DFT results

Within r²SCAN, β-antimony dioxide (C2/c, #15) is found to have a highest LO frequency of the IR-active modes of 797 cm^-1.